{"formula": "monolayer MoSe2 stacked on monolayer PtSeS", "xc": "r²SCAN+rVV10", "binding energy [meV/Å²]": 16.4, "spacing [Å]": 3.38, "interface dipole [eV]": -0.162}
{"formula": "Ag(111)/Sr3Sn2O7(001) interface, fit 2", "xc": "r²SCAN+rVV10", "remark": "this method failed a lab check: work of separation", "work of separation [J/m²]": 1.01}
{"formula": "Ag(100)/BiCuS2(001) interface", "xc": "r²SCAN+rVV10", "remark": "this method failed a lab check: work of separation", "work of separation [J/m²]": 0.917}
{"formula": "AlCr4", "sg": "I4/m, #87", "xc": "DFT (r2SCAN)", "largest atomic moment [μB]": 2.47, "magnetisation [T]": 0.00, "lead of parallel spins over the best other order [meV per magnetic atom]": -303}
{"formula": "In(101)/YVO4(100) interface", "xc": "r²SCAN+rVV10", "spacing [Å]": 2.40}
{"formula": "GaRhZr", "sg": "P-62m, #189", "case": "(30-32) face", "xc": "DFT (r2SCAN)", "work function [eV]": 4.08}
{"formula": "Pm-3m RuAl(110) on F-43m InP(110)", "xc": "r²SCAN+rVV10", "shortest distance across [Å]": 2.26, "interface dipole [eV]": 0.391}
{"formula": "Ni3Sn4(100)/body-centered cubic W(110) interface", "xc": "r²SCAN+rVV10", "work of separation [J/m²]": 3.55, "shortest distance across [Å]": 2.40, "contact potential [eV]": -0.507}
{"formula": "Rh(111) on TiO2(001) (anatase structure)", "xc": "r²SCAN+rVV10", "remark": "this method failed a lab check: a work of adhesion's change between two substrates", "work of separation [J/m²]": 1.54, "work of adhesion (at most twice the metal's surface energy) [J/m²]": 1.54, "contact angle [degrees]": 115}
{"formula": "monolayer MoSSe stacked on monolayer WSe2", "xc": "r²SCAN+rVV10", "binding energy [meV/Å²]": 17.6, "spacing [Å]": 3.55, "interface dipole [eV]": 0.0189}
{"formula": "NiSb2(010)/Ca2Ge(011) interface", "xc": "r²SCAN+rVV10", "shortest distance across [Å]": 2.60, "interface dipole [eV]": 2.28}
{"formula": "Pnma Ca2Si(001) on Fm-3m MgSe(100)", "xc": "r²SCAN+rVV10 with HSE06 band edges", "valence offset (film less substrate) [eV]": 1.97, "conduction offset (film less substrate) [eV]": 0.112}